EDIP (force field) run on R8 elemental silicon, at 7.5 GPa finished: lowest optical phonon at the zone centre (negative if imaginary) = -82.90 cm⁻¹
MACE-MPA-0+D3(BJ) (machine-learned potential) run on tungsten(IV) sulfide (WS2), 2D form, ΔL/L0 = +2% along the in-plane direction orthogonal to a shortest lattice vector, other dimensions clamped finished: lowest optical phonon at the zone centre (negative if imaginary) = 262.7 cm⁻¹